HfTiS4 [Imma] / HSE06 (remark: doubtful: it includes the strain energy of another functional's geometry) / alloy formation enthalpy from the Fd-3m parent compounds TiS2 and HfS2 8.455 meV atom⁻¹